{"compound": "BaBi2S4", "space_group": "R-3m", "method": "LDA", "formation energy [eV/atom]": -0.92}
{"compound": "Li2YScS4", "space_group": "P2/m, no. 10", "method": "r²SCAN", "formation energy [eV/atom]": -2.09}
{"compound": "Ti3HfAl8", "space_group": "P3m1", "method": "r²SCAN", "formation energy [eV/atom]": -0.43}
{"compound": "Cd2MgSTe2", "space_group": "I-4m2, no. 119", "method": "GGA-PBEsol", "formation energy [eV/atom]": -0.59}
{"compound": "KRbMgZn2Se4", "space_group": "Cm", "method": "AM05", "remark": "doubtful: it includes the strain energy of another functional's geometry", "formation energy [eV/atom]": -0.97}
{"compound": "Ti5Fe", "space_group": "P4/mmm, no. 123", "method": "GGA-PBEsol", "formation energy [eV/atom]": -0.12}
{"compound": "CsScGeBr6", "space_group": "P312", "method": "GGA-PBEsol", "formation energy [eV/atom]": -1.53}
{"compound": "ordered Zn0.2Hg0.8Se0.4Te0.6", "space_group": "I-4m2, no. 119", "method": "PET-MAD-S 1.6 (machine-learned potential)", "formation energy [eV/atom]": -0.30}
{"compound": "Li2LaS3", "space_group": "P-3m1, no. 164", "method": "HSE", "formation energy [eV/atom]": -1.43}
{"compound": "CaGaN", "space_group": "P42/mmc", "method": "HSE", "formation energy [eV/atom]": -0.29}
{"compound": "ordered Sc0.5In0.25Ga0.25N", "space_group": "P4mm, no. 99", "method": "PET-MAD-S 1.6 (machine-learned potential)", "formation energy [eV/atom]": -1.10}
{"compound": "LiN3 (lithium azide)", "space_group": "R-3m, no. 166", "method": "RPA@r²SCAN", "formation energy [eV/atom]": 0.02, "measured": "LiN3 (C2/m): formation enthalpy 2.6 kcal/mol (298 K)"}